| Crystal | Symmetry | Theory | Magnetization M [μ_B/atom] |
|---|---|---|---|
| SeOCl2 | P-1, No. 2 | r2SCAN+D4 | 0.00 |